Computed values

| Crystal | Space group | Method | Maximum first-shell Mg–neighbour separation r_max [Å] |
|---|---|---|---|
| magnesium cobaltite (MgCo2O4) | Pmmn, #59 | r²SCAN | 2.188 |